DFT results

Formula & Space group & Case & Method & Result \\
\hline
hexagonal Ta2CN & P-6m2, no. 187 & neutral B interstitial defect, vs. pure elements, 32 atoms/cell & r²SCAN & formation energy -1.79 eV \\
rhombohedral SnCuO3 & R-3, no. 148 & - & TASK & density of states within about 0.4 eV of the Fermi level 0.468 states/eV per atom; spin polarisation near the Fermi level -99.92 %; largest spin moment on one atom 0.666 μB \\